A (010) slab of monoclinic KCl2 (potassium chloride) (C2/m) (8.6 Å thick) was studied in HSE06, where its E_vac − E_CBM equals 3.23 eV.
A nanosheet of monoclinic TaMoSe4 (tantalum molybdenum selenide) (Cm) (2-layer) was studied in HSE06+D3(BJ) (remark: doubtful: this k-mesh is coarse for a metal), where its E_vac − E_CBM equals 5.36 eV.
orthorhombic Y3Ni2Si2 (yttrium nickel silicide) (Immm) was studied in r2SCAN, where its cell length a equals 4.051 Å, its unit cell dimension b equals 4.139 Å, its lattice parameter c equals 16.79 Å, its mass density equals 5.192 g cm⁻³, its mean NN distance equals 2.563 Å and its closest atom–atom distance equals 2.317 Å.
monoclinic Cu3AlIn2Se6 (copper aluminum indium selenide) (C2) was studied in TASK, where its electron effective mass equals 0.23 m_0.